DFT results

[r²SCAN] amorphous In-Ga-Zn oxide (In:Ga:Zn = 4:2:3), In atom (bonded to 5 O at 2.04 to 2.31 Å), defect-free, quenched sample 4 (remark: such values missed their lab check, which had only other elements; a learned potential made the glass): indium-115 quadrupolar coupling C_Q = -234 MHz, quadrupole asymmetry parameter η = 0.83
[LAK on r2SCAN geometries] amorphous phase of In-Ga-Zn-O with 4:1:1 cation stoichiometry, In atom (with a share of the trapped electrons; neighbours O at 2.13, 2.14, 2.18 and 2.49 Å; nearest metal In at 2.82 Å; 5.17 Å from the defect) at interstitial H (charge -1; as a hydroxyl; nearest metals In at 2.4 Å, Zn at 2.5 Å, In at 2.5 Å, In at 2.8 Å and In at 2.9 Å) (remark: such values missed their lab check, which had only other elements; a learned potential made the glass; metals trap two of the electrons, and in HSE06 such forms are almost never as stable as charge +1; includes a lasting rearrangement of the glass; the sign means little, as η is near 1): indium-115 quadrupolar coupling C_Q = -221 MHz, quadrupole asymmetry parameter η = 0.89
[r²SCAN] underdense amorphous InGaZnO4 of density 4.75 g/cm³, In atom (with a share of the trapped electrons; neighbours O at 2.09, 2.13, 2.22 and 2.23 Å; nearest metal In at 2.72 Å; 3.64 Å from the defect) at interstitial H (charge -1; as a hydroxyl; nearest metals Ga at 2.4 Å, Zn at 2.6 Å, In at 2.8 Å, Zn at 3.3 Å and Zn at 3.4 Å) (remark: such values missed their lab check, which had only other elements; a learned potential made the glass; metals trap two of the electrons, and in HSE06 such forms are almost never as stable as charge +1; includes a lasting rearrangement of the glass; the sign means little, as η is near 1): indium-115 quadrupolar coupling C_Q = 262 MHz, quadrupole asymmetry parameter η = 0.99
[LAK on r2SCAN geometries] amorphous phase of In-Ga-Zn-O with 1:2:1 cation stoichiometry, In atom (bonded to 6 O; 3.46 Å from the defect) at an O vacancy (charge 0; the missing O was bonded to 1 Ga and 3 Zn; nearest metals Zn at 1.5 Å, Zn at 1.6 Å, Zn at 1.6 Å, Ga at 2.7 Å and In at 3.5 Å) (remark: such values missed their lab check, which had only other elements; a learned potential made the glass; the sign means little, as η is near 1): indium-115 quadrupolar coupling C_Q = -96 MHz
[LAK on r2SCAN geometries] amorphous phase of In-Ga-Zn-O with 1:1:2 cation stoichiometry, In atom (bonded to 5 O at 2.05 to 2.32 Å), quenched structure 6, no defects (remark: such values missed their lab check, which had only other elements; a learned potential made the glass): indium-115 quadrupolar coupling C_Q = 312 MHz
[HSE06 on r2SCAN geometries] amorphous phase of In-Ga-Zn-O with 5:1:6 cation stoichiometry, In atom (bonded to 6 O at 2.08 to 2.33 Å) (the lower in coupling of 2 such), quenched structure 3, no defects (remark: such values missed their lab check, which had only other elements; a learned potential made the glass): indium-115 quadrupolar coupling C_Q = -253 MHz
[LAK on r2SCAN geometries] amorphous phase of In-Ga-Zn-O with 2:1:1 cation stoichiometry, In atom (bonded to 5 O; 2.70 Å from the defect) at interstitial H (charge +1; as a hydroxyl; nearest metals Zn at 2.5 Å, In at 2.6 Å, In at 2.7 Å, In at 2.9 Å and In at 3.2 Å) (remark: such values missed their lab check, which had only other elements; a learned potential made the glass): indium-115 quadrupolar coupling C_Q = 239 MHz
[LAK on r2SCAN geometries] amorphous phase of In-Ga-Zn-O with 1:3:2 cation stoichiometry, In atom (bonded to 6 O; 2.43 Å from the defect) at an O vacancy (charge 0; the missing O was bonded to 1 In and 3 Ga; nearest metals Ga at 1.4 Å, Ga at 1.5 Å, Ga at 2.4 Å, In at 2.4 Å and Ga at 3.2 Å) (remark: such values missed their lab check, which had only other elements; a learned potential made the glass): indium-115 quadrupolar coupling C_Q = -185 MHz
[HSE06 on r2SCAN geometries] amorphous In-Ga mixed oxide with a molar In-to-Ga ratio of 3:1, In atom (bonded to 5 O; 3.58 Å from the defect) at an O vacancy (charge +2; the missing O was bonded to 1 In and 2 Ga; nearest metals Ga at 2.1 Å, In at 2.3 Å, Ga at 2.8 Å, In at 3.4 Å and Ga at 3.4 Å) (remark: such values missed their lab check, which had only other elements; a learned potential made the glass; includes a lasting rearrangement of the glass): indium-115 quadrupolar coupling C_Q = -346 MHz
[HSE06 on r2SCAN geometries] amorphous phase of In-Ga-Zn-O with 2:1:2 cation stoichiometry, In atom (bonded to 5 O; 3.81 Å from the defect) at an O vacancy (charge 0; the missing O was bonded to 3 In and 1 Ga; nearest metals Ga at 1.8 Å, In at 2.0 Å, In at 2.4 Å, In at 2.5 Å and Ga at 3.5 Å) (remark: such values missed their lab check, which had only other elements; a learned potential made the glass): indium-115 quadrupolar coupling C_Q = 238 MHz
[HSE06 on r2SCAN geometries] amorphous In-Ga-Zn oxide (In:Ga:Zn = 2:1:3), In atom (bonded to 6 O; 3.88 Å from the defect) at an O vacancy holding one H (charge +1; as H on metal; the missing O was bonded to 1 In, 1 Ga and 2 Zn; nearest metals Ga at 1.8 Å, Zn at 2.0 Å, Zn at 2.4 Å, In at 2.6 Å and Zn at 3.5 Å) (remark: such values missed their lab check, which had only other elements; a learned potential made the glass; the sign means little, as η is near 1): indium-115 quadrupolar coupling C_Q = 239 MHz
[HSE06 on r2SCAN geometries] amorphous In-Ga-Zn oxide (In:Ga:Zn = 3:2:1), In atom (bonded to 6 O; 2.94 Å from the defect) at an O vacancy holding two H (charge +2; as one H on metal and a hydroxyl; the missing O was bonded to 2 In, 1 Ga and 1 Zn; nearest metals Ga at 1.9 Å, Zn at 2.4 Å, In at 2.7 Å, In at 3.0 Å and In at 3.7 Å) (remark: such values missed their lab check, which had only other elements; a learned potential made the glass): indium-115 quadrupolar coupling C_Q = 181 MHz